Q: What does HSE06 give for Sn substituting for Si in Ge5Si (space group R32) (1 in 8)?
A: The computed widest gap near the Fermi level is 0.570 eV and the computed gap between filled and empty levels is 0.570 eV.

Q: What does r2SCAN+rVV10 give for a (10-10) slab of La3Pd2NiSn3 (space group P-62m) (t_film = 6.6 Å)?
A: The work function is 2.69 eV.

Task: estimate the r2SCAN+SOC result for neutral Pt_i in PtAu2 (space group I4/mmm) (27-atom supercell, Au-rich conditions) (remark: doubtful: it includes the strain energy of another functional's geometry).
Answer: formation energy 5.65 eV

Task: estimate the HSE06 result for In substituting for W (site 2 of 2) in TaNbW2Se8 (space group P3m1) (1 in 8) (remark: doubtful: it includes the strain energy of another functional's geometry).
Answer: substitution energy 4.16 eV

Task: estimate the PBEsol result for a (1 0 0) slab of KCuFCl2 (space group I4/mcm) (t_film = 13.9 Å).
Answer: computed band gap 0.00 eV

Task: estimate the r2SCAN+D3(BJ) result for a freestanding sheet of ReSTe (space group P-1) (N = 2 layers).
Answer: electron affinity 4.14 eV

Task: estimate the PBEsol result for a (1 0 0) slab of URh2Ge2 (space group P4/nmm) (t_film = 8.3 Å) (remark: not the ground state).
Answer: computed band gap 0.00 eV
In experiments on bulk URh2Ge2 (phase not stated), the band gap is 0 eV (a metal, no gap).

Q: What does BEEF-vdW give for HfTiAsP (space group P-3m1) (remark: doubtful: it includes the strain energy of another functional's geometry)?
A: The formation energy is -1.10 eV per atom.

Q: What does PBEsol give for a (0 0 1) slab of Ti3Zn2O (space group P4_132) (t_film = 8.4 Å)?
A: The work function is 3.72 eV.

Task: estimate the PBEsol result for Th2NBiS (space group I-4m2).
Answer: volume 24.4 Å³ per atom

Task: estimate the PBEsol result for Pb_Na (site 1 of 2) in Na2LiTlCl6 (space group R3) (sublattice concentration 1/6).
Answer: net spin moment of the cell 1 μB and largest spin moment on one atom 0.284 μB

Task: estimate the r2SCAN+rVV10 result for the (110) surface of Ti4RuFe3 (space group P4/mmm) (10.4 Å film).
Answer: density of states within about 0.2 eV of the Fermi level 0.653 states/eV per atom

Q: What does r2SCAN give for Re_Sc in rock-salt scandium monoselenide (doped with 25% rhenium)?
A: The density of states within about 0.4 eV of the Fermi level is 0.548 states/eV per atom.

Q: What does r2SCAN give for neutral Va_Te (site 4 of 4) in ordered Sn0.5Ge0.5Te (space group Pm) (32-atom host supercell, chemical potentials taken from the elemental phases) (remark: doubtful)?
A: The formation energy is 2.13 eV.

Task: estimate the r2SCAN+D3(BJ) result for TiVSn2S8 (space group P2/m).
Answer: computed band gap 0.00 eV

Q: What does PET-MAD-S 1.6 (machine-learned potential) give for BaZn2 (space group Imma)?
A: The formation energy is -0.22 eV per atom.